Calculated properties

At the WC level, neutral antisite Hf on the Mn sublattice in MnHfO3 [R3c] (40-atom cell, μ_i = μ_i(pure element)) (remark: doubtful: it includes the strain energy of another functional's geometry) shows a formation energy of -1.06 eV.
At the MACE-MPA-0 (machine-learned potential) level, a (110) slab of NaTl (sodium thallide) [Pm-3m] (16.3 Å slab) shows a surface energy of 0.26 J/m².
At the SCAN level, a neutral N vacancy (next to 1 Al, 1 Ga and 2 Sc) in ScGaAl2N4 [Pm] (32-atom cell, from the pure elements) (remark: doubtful: it includes the strain energy of another functional's geometry) shows a formation energy of 3.87 eV.
At the PBE level, a neutral Si vacancy (site 2 of 2) in NbTi3Si4 [Pmmm] (32-site supercell) shows a density of states within about 0.4 eV of the Fermi level of 0.629 states/eV per atom.